ZnSe (space group F-43m) doped with Br to 1.4×10²¹ cm⁻³ (6.25% substitution of Se) (periodic dopants in charge state q = 0, undoped lattice parameters from r2SCAN, w/o SOC) was studied in LAK on r2SCAN geometries (remark: the same calculation in HSE06 missed its lab check; the sampled k-points may miss some valleys), where its Fermi level above the valence band edge equals 3.545 eV, its rise of the absorption edge equals 1.368 eV, its optical effective mass of the electrons equals 0.420 m_e and its unscreened plasma energy equals 2.12 eV.

Within DFT-r2SCAN, BP (space group F-43m) doped with Ge to 1.3×10²¹ cm⁻³ (3.12% substitution of B) (periodic dopants in charge state q = 0, undoped lattice parameters from r2SCAN, w/o SOC) (remark: the same calculation in HSE06 missed its lab check) is found to have a Fermi level above the valence band edge of 1.601 eV, an optical effective mass of the electrons of 0.412 m_e and a unscreened plasma energy of 2.12 eV.

CdTe (F-43m) with Al replacing 1.56% of the Cd atoms (2.3×10²⁰ cm⁻³) (periodic dopant array, charge state q = 0, cell fixed to the undoped r2SCAN+rVV10 lattice, no SOC) was studied in DFT-r2SCAN (remark: the same calculation in HSE06 missed its lab check), where its Fermi level above the valence band edge equals 1.951 eV, its rise of the absorption edge equals 0.815 eV, its optical effective mass of the electrons equals 0.278 m_e and its unscreened plasma energy equals 1.06 eV.

Y-doped cubic SrTiO3 (Pm-3m) with 3.7% of the Sr sites substituted (6.2×10²⁰ cm⁻³) (periodic dopants in charge state q = 0, undoped lattice parameters from r2SCAN, w/o SOC) was studied in LAK on r2SCAN geometries (remark: the same calculation in HSE06 missed its lab check; forms that distort the whole host were lower), where its Fermi level above the valence band edge equals 2.659 eV, its optical effective mass of the electrons equals 0.761 m_e and its unscreened plasma energy equals 1.06 eV.